{"compound": "SiF* dissociation to F* + Si* over Si-terminated CoSi2(111)", "method": "r2SCAN+rVV10//rev-vdW-DF2", "remark": "the same calculation in rev-vdW-DF2 missed its lab check; the saddle has no imaginary mode on a rigid slab", "forward barrier Ea,fwd, referenced to the adsorbed reactant [eV]": 1.30}
{"compound": "atomic O adsorbed on β-Si3N4(0001) with 6.0 Si-H and 6.0 NH per nm²", "system": "coverage 0.67 per nm²", "method": "r2SCAN+rVV10", "remark": "at best metastable, as a reacted form is lower in r2SCAN+rVV10; a bond of the surface opens", "Bader net charge on the adsorbed molecule or its fragments [e]": -1.08, "adsorbate-induced shift of the vacuum level [eV]": -0.02, "absolute value of the Hirshfeld magnetic moment on the adsorbate [μB]": 0.00}
{"compound": "F-atom loss on electron ionization of gaseous GeFCl2 (products: GeCl2⁺ + F + 2 e⁻)", "method": "PBE0-D3(BJ)//ωB97X-D3(BJ)", "remark": "not checked against measurements", "reaction threshold energy from thermochemistry at 0 K [eV]": 13.17}
{"compound": "antipolar o-HfO2 (Pbca) with 12.5% of cation sites occupied by Al and 12.5% by Nb", "system": "stress-free, Hf24Al4Nb4O64 SQS supercell, one configuration", "method": "r2SCAN", "remark": "not checked against measurements", "shortest pseudocubic lattice parameter [angstrom]": 4.945, "intermediate pseudocubic lattice parameter [angstrom]": 5.022, "longest pseudocubic axis [angstrom]": 5.169}
{"compound": "amorphous In-Zn oxide (In:Zn = 2:1)", "system": "In atom (bonded to 4 O; 2.91 Å from the defect) at interstitial H (charge +1; as a hydroxyl; nearest metals Zn at 2.3 Å, In at 2.6 Å, In at 2.6 Å, Zn at 2.6 Å and In at 2.9 Å)", "method": "r2SCAN", "remark": "such values missed their lab check, which had only other elements; a learned potential made the glass", "C_Q(¹¹⁵In) [MHz]": -190, "quadrupolar asymmetry parameter ηQ": 0.35}
{"compound": "Mo (110), bare", "system": "bis(tert-butylimido)bis(dimethylamido)molybdenum adsorbed on a full inhibitor layer of butanal (bound by butanal → C4H7O* + ½ H2; 5.9 per nm²), less one molecule per cell,, in-plane cell area 1.54 nm²", "method": "optB88-vdW//r2SCAN+rVV10", "remark": "not checked against measurements", "adsorption energy for molecular (undissociated) adsorption, negative if favorable [eV]": -1.02}
{"compound": "reaction star-C4* → CCC* + C* on Al/Ni-terminated NiAl(110)", "system": "star-C4: three bare carbon atoms around a fourth", "method": "RPBE//rev-vdW-DF2", "forward barrier Ea,fwd, referenced to the adsorbed reactant [eV]": 0.84}
{"compound": "amorphous In-Ga oxide (In:Ga = 3:1)", "system": "O atom (neighbours Ga at 1.80 Å (which has 4 O), In at 2.16 Å (6 O), In at 2.18 Å (5 O); 2.98 Å from the defect) at an O vacancy (charge +2; the missing O was bonded to 2 In and 1 Ga; nearest metals In at 2.5 Å, In at 2.6 Å, Ga at 2.9 Å, Ga at 3.1 Å and In at 3.5 Å)", "method": "LAK ΔSCF on r2SCAN geometries", "remark": "not checked against measurements; a learned potential made the glass; without the cell's charged background, about 0.2 eV higher per unit of positive charge", "O 1s chemical shift in binding energy, referenced to the average of all O sites in the defect-free film [eV]": -0.09}
{"compound": "3C-GaP", "system": "Ru(Ga) defect", "method": "HSE06", "emission linewidth at 300 K for hole capture by the -1 charge state [eV]": 0.30}
{"compound": "zircon-type HfSiO4", "system": "Al(Si) defect, charge +1, spin 1, about C2 symmetry, nucleus: Al with 4 O at 1.68 to 1.79 Å, part of the defect, 1.79 Å from the atom with the most spin", "method": "HSE06", "remark": "a lower, rearranged state exists", "²⁷Al nuclear quadrupole coupling constant (NQCC) [MHz]": -19.6, "electric field gradient asymmetry parameter": 0.30, "∫(ρ↑ − ρ↓) dV over the atom's Voronoi cell [electrons]": -0.006, "local s-channel spin population (PAW-sphere projection) [electrons]": -0.005, "integrated p spin density inside the atomic PAW sphere [electrons]": -0.011, "d-orbital spin population in the atom's PAW sphere [electrons]": 0.003}
{"compound": "near-interface oxygen vacancy in a-HfO2/a-InGaZn4O7", "system": "6.6 Å into the amorphous InGaZn4O7 from interface 2, total charge 0, reaction: the O vacancy + H2 → 2 H on its cations", "method": "r2SCAN+rVV10 + transition-state theory with a kT/h prefactor", "remark": "one path at one site in one model; not checked against measurements", "log10 of the ZPE-corrected forward rate constant in s⁻¹ at 125 °C": 4.3, "log10 of the ZPE-corrected forward rate constant in s⁻¹ at 400 °C": 8.1, "base-10 logarithm of the reverse rate constant (s⁻¹) including zero-point energy at 125 °C": -1.9, "base-10 logarithm of the reverse rate constant (s⁻¹) including zero-point energy at 400 °C": 4.4}
{"compound": "Y2ReC2", "space_group": "Pnma", "system": "r2SCAN structure, axes b < a < c", "method": "r2SCAN with spin–orbit coupling", "ρ₀λ product along a (constant mean free path approximation) [×10⁻¹⁶ Ω m²]": 22.2, "b-axis ρ₀λ figure of merit in the constant-mean-free-path approximation [×10⁻¹⁶ Ω m²]": 30.5, "resistivity–mean free path product for transport along c, constant-λ approximation [×10⁻¹⁶ Ω m²]": 36.4, "product of bulk resistivity and electron mean free path ρ0λ (constant λ, conductivity averaged over directions) [×10⁻¹⁶ Ω m²]": 28.5}
{"compound": "GaAl7N8", "space_group": "No. 8", "system": "As(Al) defect, ordered alloy, Wyckoff position 2a, neighbors: 4 N, mean distance 1.90 Å, optimal growth conditions for incorporation on this site, element-referenced chemical potentials As: -0.64 eV, Al: -2.23 eV", "method": "r2SCAN with HSE06 band edges", "remark": "an unsure finite-size correction; not checked against measurements", "ΔEf(q = -3) with the Fermi energy at the VBM [eV]": 19.73, "ΔEf(q = -4) with the Fermi energy at the VBM [eV]": 25.32}
{"compound": "N in place of O in a stack of (010) monoclinic HfO2 between (110) Mo electrodes", "system": "interface #1, 9.7 Å from the electrode's outermost atomic layer, in the monoclinic phase of HfO2, CN = 3 (Hf), 9.4×10¹³/cm²", "method": "r2SCAN", "remark": "one site in one model", "equilibrium defect charge state at the electrode's Fermi level [e]": -1, "defect-induced gain in Bader electrons of the electrode": -0.23, "net Bader charge of the N atom [e]": -1.67, "nearest-neighbour distance of the N atom (N–Hf) [angstrom]": 1.99}
{"compound": "amorphous 1:2:1 indium-gallium-zinc oxide", "system": "Ga atom (bonded to 4 O; 3.18 Å from the defect) at interstitial H (charge -1; as a hydroxyl; nearest metals Zn at 2.5 Å, Zn at 2.5 Å, Zn at 2.5 Å, Ga at 3.2 Å and Ga at 3.2 Å)", "method": "r2SCAN", "remark": "such values missed their lab check; a learned potential made the glass; metals trap two of the electrons, and in HSE06 such forms are almost never as stable as charge +1; includes a lasting rearrangement of the glass", "nuclear quadrupole coupling constant C_Q of ⁷¹Ga [MHz]": 14.6, "quadrupolar asymmetry parameter ηQ": 0.31}
{"compound": "gas-phase reaction RhCp(C2H4)2 + NH3 → Rh(NH2)(C2H4)2 + CpH", "method": "transition-state theory on PBE0-D3(BJ)", "remark": "not checked against measurements; the saddle lies below the separated products; the barrier from the reactants' complex may be much higher", "base-10 logarithm of the per-molecule reaction rate in s⁻¹ at 200 °C and p(co-reactant) = 100 Pa": -15.6, "base-10 logarithm of the per-molecule reaction rate in s⁻¹ at 300 °C and p(co-reactant) = 100 Pa": -12.6, "base-10 logarithm of the per-molecule reaction rate in s⁻¹ at 400 °C and p(co-reactant) = 100 Pa": -10.4}
{"compound": "gas-phase reaction [LiI]2 → 2 LiI", "method": "ωB97M(2)//PBE0-D3(BJ)", "298 K dissociation enthalpy [kJ mol⁻¹]": 185.1}
{"compound": "polar o-phase HfO2 with Ce on 6.25% of cation sites, the dopants occupying neighbouring cation planes one after another, perpendicular to the Pca2_1 c axis", "system": "zero stress, Hf30Ce2O64 supercell, homogeneous switching via Pbcm with O atoms crossing the cation planes", "method": "LDA", "remark": "not checked against measurements", "polarisation switching barrier [meV per formula unit]": 161.2, "energy difference between the reversed and initial states at fixed dopant positions [meV per formula unit]": -0.1, "Psp (half the switching charge along c) [μC cm⁻²]": 68.9}
{"compound": "ZB Ga0.75Sc0.25N containing 12.5% gadolinium (cation basis)", "system": "stress-free, Ga30Sc12Gd6N48 SQS supercell, one configuration", "method": "r2SCAN+rVV10", "cell volume per cation [Å3]": 25.67}
{"compound": "Hf(OMe)4 adsorbed on Si(100)-(2×1), with one H on each dimer atom", "system": "not dissociated, surface concentration 0.85E14 cm-2", "method": "r2SCAN+rVV10", "smallest interatomic distance between non-bonded adsorbate Hf and surface H atoms [angstrom]": 2.94, "largest-magnitude change in Hf-O bond length on adsorption (signed) [angstrom]": 0.032, "largest-magnitude change in C-O bond length on adsorption (signed) [angstrom]": 0.015}
{"compound": "amorphous InGaZnO4 of low density (5.53 g/cm³)", "system": "Ga atom (bonded to 4 O; 3.76 Å from the defect) at an O vacancy holding one H (charge +1; as H on metal; the missing O was bonded to 2 In and 1 Zn; nearest metals In at 2.1 Å, In at 2.1 Å, Zn at 2.7 Å, Zn at 3.6 Å and Zn at 3.6 Å)", "method": "r2SCAN", "remark": "not checked against measurements; a learned potential made the glass; without the cell's charged background, about 0.2 eV higher per unit of positive charge; with the core hole its sign may differ", "initial-state gallium 1s core-electron binding energy minus its mean value in the film without defects [eV]": -0.29, "Ga 1s BE shift (initial state only, same atom, defective minus pristine) [eV]": 0.02}
{"compound": "Ca in place of Pb at the 180° domain wall on (100) in tetragonal PbTiO3", "system": "with a and b clamped to SrTiO3, charge 0, defect at (0, 0, 0) of the non-polar parent's cell, one defect per 65 Å² of wall", "method": "LDA on r2SCAN+rVV10 geometries", "remark": "not checked against measurements", "domain-wall binding energy of the defect (positive = bound) [eV]": -0.003, "energy difference between the two domains (absolute value) [eV]": 0.003}
{"compound": "VSi2", "space_group": "No. 180", "system": "Ti(V) defect", "method": "RPBE + defect scattering theory", "remark": "not checked against measurements; only the initial slope, as a whole at.% may add far less", "average residual resistivity per at.% over crystal directions, dilute limit [μΩ cm per at.%]": 18.6}
{"compound": "interstitial H near the interface of SiO2 on Si0.75Ge0.25(110) strained to Si", "system": "0.1 Å into the Si0.75Ge0.25 from interface 2, bonded to 1 O at charge +1, bonded to 1 Si at charge -1", "method": "HSE06", "remark": "one site in one model; its depth differs with its charge; this method missed its lab check", "Et − Ev (+1/-1), Si0.75Ge0.25 [eV]": 0.56, "thermodynamic transition level (+1/-1), energy below the conduction band edge of Si0.75Ge0.25 [eV]": 0.33, "(+1/-1) charge transition level above the VBM of amorphous SiO2 [eV]": 4.43, "(+1/-1) charge transition level below the CBM of amorphous SiO2 [eV]": 3.04}
{"compound": "anatase phase of TiO2", "system": "film orientation: (001), biaxial strain: +2%, space group: I41/amd, axes: ideal anatase cell with a ≤ b", "method": "r2SCAN+rVV10", "remark": "not checked against measurements", "unit-cell edge length a [angstrom]": 3.850, "length of lattice vector b [angstrom]": 3.850, "lattice parameter c [angstrom]": 9.275, "unit-cell volume per formula unit (V/Z) [Å3]": 34.38}
{"compound": "gas-phase reaction InCl2(NEtMe) → InCl(NEtMe) + Cl", "method": "a collision-limit estimate on CCSD(T)//PBE0-D3(BJ)", "remark": "not checked against measurements", "upper-bound log10 k(p→∞) at 200 °C, with k in s⁻¹": -21.3, "upper-bound log10 k(p→∞) at 300 °C, with k in s⁻¹": -14.5, "upper-bound log10 k(p→∞) at 400 °C, with k in s⁻¹": -9.7}
{"compound": "F-covered α-cristobalite SiO2(101), 4.9 F per nm²", "system": "etch step (*O)2SiF2 + H(g) → (*O)SiHF2 + *O• (H• breaking the Si-O back bond, from the Si side; once the site has reacted with 1 HF), 1.63 nm² slab cell", "method": "HSE06-D3(BJ)//r2SCAN+rVV10 with a ωB97M-V cluster correction", "remark": "not checked against measurements; other bonds change too", "product energy with respect to the separated reactants [eV]": 1.87}
{"compound": "second transition state in the aqueous cleavage of the In-N bond of [In(OH)3-NH2]⁻ (a cluster model of InN in an alkali) by HCl", "system": "3 further explicit waters, etchant at 1 mol/L, its parts already together, a path on which the metal first binds the new group; at this point: In-N breaks", "method": "B3LYP-D4/C-PCM", "length of the In–N bond to the leaving group [angstrom]": 3.135, "imaginary frequency magnitude [cm-1]": 126}
{"compound": "OH/H-terminated Ge(100)-(2×1) (one of each per dimer, all OH on the same side of the dimer row)", "system": "C atom (in C6H18HfN3; bonded to 3 H and N; one of 6 alike) of the adsorbed product of the step O-H* + Hf(NMe2)4 → O-Hf(NMe2)3* + HNMe2, adsorbed at a surface density of 0.78 × 10¹⁴ per cm²", "method": "r2SCAN ΔSCF on r2SCAN+rVV10 geometries", "remark": "its lab check passed, but had no case like this; the product may have lower forms", "C 1s core-electron binding energy (CEBE) from the adsorbate-free substrate's vacuum level on a scale anchored to one measured line [eV]": 290.27}
{"compound": "a free-standing (101) film of 7 cation layers cut from non-polar orthorhombic (Pbcn) HfO2", "system": "indexed on a 4.9 × 5.7 × 5.2 Å cell, bare", "method": "r2SCAN+rVV10", "remark": "not checked against measurements", "interlayer spacing between cation layers 1 and 2 (numbered from the surface with the higher vacuum level) [angstrom]": 1.217, "interlayer spacing between cation layers 2 and 3 (numbered from the surface with the higher vacuum level) [angstrom]": 2.069, "interlayer spacing between cation layers 3 and 4 (numbered from the surface with the higher vacuum level) [angstrom]": 1.717, "interlayer spacing between cation layers 4 and 5 (numbered from the surface with the higher vacuum level) [angstrom]": 1.759, "interlayer spacing between cation layers 5 and 6 (numbered from the surface with the higher vacuum level) [angstrom]": 1.981, "interlayer spacing between cation layers 6 and 7 (numbered from the surface with the higher vacuum level) [angstrom]": 1.410}
{"compound": "perovskite CaTiO3 with 2 Ca replaced by La and 2 Ti by Ga in a supercell of 8 formula units", "system": "one quasi-random cell, stress-free, space group Pm", "method": "PBEsol", "remark": "not checked against measurements", "lowest non-acoustic phonon frequency at the gamma point (40-atom cell, LO-TO splitting omitted) [cm-1]": 46, "max. optical phonon freq. at Γ (40-atom cell, no NAC) [cm-1]": 781}
{"compound": "the reaction CH2NH2* → CH2NH* + H* on Si-terminated NbSi2(10-12)", "method": "RPBE//rev-vdW-DF2", "remark": "not checked against measurements", "ΔrE for separately adsorbed species [eV]": 0.02}